First-principles data

Formula, Case, Method, Remark, Isotropic ¹H hyperfine coupling [MHz], Principal ¹H hyperfine value (smallest in size) [MHz], Principal ¹H hyperfine value (middle in size) [MHz], Principal ¹H hyperfine value (largest in size) [MHz]
amorphous indium-zinc oxide (1:3 In:Zn), "H atom (neighbours Zn at 1.74 Å (which has 4 O), Zn at 1.76 Å (4 O); nearest O at 2.41 and 2.43 Å) with the most spin in its sphere at interstitial H (charge 0; as H on metal; nearest metals Zn at 1.7 Å, Zn at 1.8 Å, Zn at 2.5 Å, Zn at 2.8 Å and Zn at 2.8 Å)", LAK on r2SCAN geometries, a learned potential made the glass; the structure isn't a minimum in HSE06; this form is never the stable one in HSE06, 662, 659, 661, 664
amorphous 2:3:1 indium-gallium-zinc oxide, "H atom (neighbours In at 1.98 Å (which has 5 O), In at 2.00 Å (5 O); nearest O at 2.46 and 2.60 Å) at an O vacancy holding one H (charge 0; as H on metal; the missing O was bonded to 1 In and 2 Ga; nearest metals Ga at 1.8 Å, Ga at 1.9 Å, In at 2.2 Å, Ga at 3.5 Å and Ga at 3.8 Å)", HSE06 on r2SCAN geometries, not checked against measurements; a learned potential made the glass; this form is never the stable one in HSE06, 64.4, 60.4, 61.1, 71.8